ωB97M-V//ωB97X-D3(BJ) gives gaseous AlF (name: aluminium monofluoride) a proportion of Al 3s character in the vertically ionised molecular orbital of 78 %, a proportion of F 2p character in the vertically ionised molecular orbital of 10 %, a proportion of Al 3p character in the vertically ionised molecular orbital of 8 % and a r_rms of the orbital vacated on vertical ionisation of 1.6 Å.